## InGa₃S₄, freestanding sheet
RPBE results
remark: doubtful: it includes the strain energy of another functional's geometry
energy of mixing from InS and GaS as such sheets: 18.78 meV/atom